Task: estimate the DD-RSH-CAM result for fergusonite lutetium niobate.
Answer: theoretical band gap 6.44 eV

Q: What does r2SCAN give for LiK2BiCl6 in #146?
A: The volume is 27.8 Å³/atom.

Q: What does LDA give for MoN2F4 in #2 (uniaxial strain ε = -0.8% along [100])?
A: The magnetic moment is 0.29 μB/atom.

Task: estimate the PBEsol result for LiYS2 in #122.
Answer: electron effective mass 0.79 m_e

Task: estimate the HISS result for CuGa3As2Te2 in #115 (biaxial ε∥ = +0.5%, (110) plane).
Answer: volume 24.8 Å³/atom

Task: estimate the HSE12s result for Sc2ZnIn in #123.
Answer: theoretical band gap 0.00 eV

Task: estimate the PET-OMAD-S (machine-learned potential) result for ZrMo2N in P4/nmm.
Answer: bulk modulus 247 GPa

Q: What does TM give for CrMo3Ru2 in #166?
A: The theoretical band gap is 0.00 eV.